Computed values

* ZnP2(010) slab (Pna2_1), 5.1 Å film: r²SCAN+D3(BJ) E_surf 1.2 J/m2
* Hf3ZnO(110) slab (Cmcm), 6.4 Å film: DFT-PBEsol E_surf 2.1 J/m2